amorphous SiO2 with 4.1 OH per nm², reaction O-H* + O-GeBr3* → (O)2GeBr2* + HBr (later ligand exchange; following O-H* + GeBr4 → O-GeBr3* + HBr; the grafted Ge is bonded to one O of the surface), 1.45 nm² cell
functional: r2SCAN+rVV10
remark: one patch of a glass that a learned potential made
TS bond length of the new H-Br bond: 1.73 Å
TS bond length of the new Ge-O bond: 1.84 Å
TS bond length of the new H-O bond: 1.03 Å
interatomic O-H distance at the TS for the shorter of two bonds that break: 1.18 Å
transition-state O-H bond length, longer of the two bonds broken: 1.48 Å
saddle-point distance R(Ge···Br) of the bond broken in the reaction: 2.86 Å